Calculated properties

r2SCAN+rVV10 gives a substrate-free HfO2 film with a thickness of 2 cation layers, cut parallel to the (001) plane of the polar Pca21 crystal (polar axis along c, 2 × (O → 2 F) per face per 26 Å² cell, face polarity as cut) (remark: not checked against measurements; the film left that phase as it relaxed, and what it became depends on the search) an average bond length d_avg of F coordinated to 2 metal atoms at the surface with negative polarization charge of 2.10 Å, an average Bader charge of 2-fold cation-coordinated fluorine at the negatively polarized surface of -0.74 e, an average bond length d_avg of O coordinated to 3 metal atoms at the surface with negative polarization charge of 2.06 Å and an average Bader charge of 3-fold cation-coordinated oxygen at the negatively polarized surface of -1.28 e.
HSE gives a germanium-on-silicon substitution next to a fluorine interstitial (Ge(Si)–F(i)) in quartz (silica) [No. 154] (charge 0, spin 1/2, about C1 symmetry, nucleus: O with 1 Si at 1.67 Å and 1 Ge at 1.97 Å, with the most spin) (remark: HSE06, which gave the structure, may spread the hole too far) a p-orbital spin population in the atom's PAW sphere of 0.609 electrons.